Calculated properties

compound  symmetry  system  functional  remark  ⁹Be hyperfine eigenvalue with the smallest magnitude [MHz]  ⁹Be hyperfine eigenvalue with the intermediate magnitude [MHz]  largest-magnitude principal ⁹Be hyperfine value [MHz]
zinc-blende GaAs  F-43m  Be on Ga's site next to a vacancy of As, charge +1, spin 1/2, about Cs symmetry, nucleus: Be with 3 As at 2.20 to 2.21 Å, part of the defect, 4.4 Å from the atom with the most spin  DFT-HSE06  this charge is never the stable one  -0.76  -0.78  -1.46